{"compound": "BaPdSn", "space_group": "P213", "system": "neutral H interstitial, 24-atom cell", "method": "DFT (r2SCAN)", "average DOS within approximately ±0.4 eV of the Fermi level [states/eV per atom]": 0.381}
{"compound": "NbW8", "space_group": "I4/mmm", "system": "(100) surface, 19.0 Å film", "method": "PET-OMat-S (machine-learned potential)", "surface energy γ [J/m²]": 3.9}
{"compound": "(100) In₂Ga₃AsSb₄ surface", "space_group": "Imm2, no. 44", "system": "slab thickness = 6.6 Å", "method": "DFT (PBEsol)", "calculated bandgap energy [eV]": 0.0}
{"compound": "Sc₃AsSe", "space_group": "P2₁/m, no. 11", "method": "DFT (r2SCAN)", "calculated bandgap energy [eV]": 0.0}
{"compound": "Bi₂Se₂Te", "space_group": "R3m, no. 160", "system": "sheet, 1 layer thick", "method": "HISS", "remark": "doubtful", "valence band maximum below the vacuum level [eV]": 6.0}
{"compound": "Sr₂RuZnO₆", "space_group": "C2/m, no. 12", "system": "sodium dopant on a strontium site (NaSr), 1 out of 8", "method": "DFT (r2SCAN)", "maximum spin magnetic moment on a single atom [μB]": 1.058}
{"compound": "Si3GeSn2", "space_group": "P3m1", "system": "neutral Si-on-Sn antisite (site 4 of 4), 36-atom cell, from the pure elements", "method": "DFT-LDA", "remark": "doubtful: it includes the strain energy of another functional's geometry", "formation energy E_f [eV]": 0.1}
{"compound": "(10-10) HfNiAl surface", "space_group": "P-62m, no. 189", "system": "slab thickness = 17.7 Å", "method": "DFT (r2SCAN)", "E_vac − EF [eV]": 4.0}
{"compound": "TeSe₂", "space_group": "R-3m, no. 166", "system": "sheet, 2L", "method": "HISS", "valence band maximum below the vacuum level [eV]": 6.0}
{"compound": "HfSnTe₄", "space_group": "P3m1, no. 156", "method": "HSE12s", "average DOS within approximately ±0.4 eV of the Fermi level [states/eV per atom]": 0.196}
{"compound": "La₂AgSi", "space_group": "P2₁/m, no. 11", "method": "r²SCAN+rVV10", "average volume per atom [Å^3/atom]": 27}
{"compound": "(110) Pt₂AuZn₃ surface", "space_group": "P4/mmm, no. 123", "system": "slab thickness = 4.0 Å", "method": "DFT (r2SCAN)", "average DOS within approximately ±0.2 eV of the Fermi level [states/eV per atom]": 0.380}
{"compound": "Pd₂Au₅AgHg", "space_group": "Cm, no. 8", "method": "DFT (PBEsol)", "calculated bandgap energy [eV]": 0.0}
{"compound": "InSiTe₃", "space_group": "P-31m, no. 162", "system": "cadmium dopant on an indium site (CdIn), 1 out of 6", "method": "HSE06+D3(BJ)", "calculated largest Eg near the Fermi energy [eV]": 0.852, "calculated electronic gap between occupied and empty levels [eV]": 0.000}
{"compound": "MoO₂Cl₂", "system": "sheet", "method": "N12", "valence band maximum below the vacuum level [eV]": 8.0}
{"compound": "Mg₇NiO₈", "space_group": "P4/mmm, no. 123", "system": "neutral vacant magnesium site (VMg) (site 1 of 4), 32-atom simulation cell, with respect to the elemental phases", "method": "DFT (PBEsol)", "remark": "doubtful", "formation energy E_f [eV]": 6.5}
{"compound": "CuBSSe", "space_group": "Cc", "system": "(010) surface, 10.8 Å film", "method": "r²SCAN+SOC", "valence band maximum below the vacuum level [eV]": 5.3}
{"compound": "NbV₃Cr₂Co₂", "space_group": "I4mm, no. 107", "method": "DFT (PBEsol)", "average DOS within approximately ±0.4 eV of the Fermi level [states/eV per atom]": 1.015, "spin polarization ratio near the Fermi energy [%]": 14.47, "Voigt–Reuss–Hill shear modulus [GPa]": 67.31, "Young's modulus (Voigt–Reuss–Hill average) [GPa]": 183.5, "maximum zone-centre vibrational frequency of the computational cell [cm⁻¹]": 323.5, "maximum spin magnetic moment on a single atom [μB]": 0.745}
{"compound": "Nb₄Rh₅As₅", "space_group": "I-4, no. 82", "system": "antimony dopant on an arsenic site (SbAs) (8-fold site), 1 out of 15", "method": "DFT (PBEsol)", "substitution energy E_sub [eV]": 0.1}
{"compound": "CsNaSb", "space_group": "I4/mmm", "method": "B3LYP", "remark": "doubtful", "calculated largest Eg near the Fermi energy [eV]": 0.878, "calculated electronic gap between occupied and empty levels [eV]": 0.878}
{"compound": "(010) Sc₂GaAlN₄ surface", "space_group": "C2/m, no. 12", "system": "slab thickness = 4.6 Å", "method": "DFT (r2SCAN)", "valence band maximum below the vacuum level [eV]": 3.9}
{"compound": "Ti4SbN2S", "space_group": "P-6m2", "system": "neutral Sb vacancy, 32-atom cell", "method": "hybrid DFT (HSE06)", "remark": "doubtful: the average over energy may be far from the value at the Fermi level itself, and can even change the other way", "average DOS within approximately ±0.4 eV of the Fermi level [states/eV per atom]": 0.392}
{"compound": "SrAuZnSi2", "space_group": "I-4m2", "system": "(100) surface, 8.5 Å film", "method": "DFT-LDA", "remark": "doubtful: it includes the strain energy of another functional's geometry", "surface energy γ [J/m²]": 1.1}
{"compound": "MgSc6HfN8", "space_group": "C2/m", "system": "neutral Li interstitial, 48-atom cell, from the pure elements", "method": "DFT (PBEsol)", "formation energy E_f [eV]": 2.0}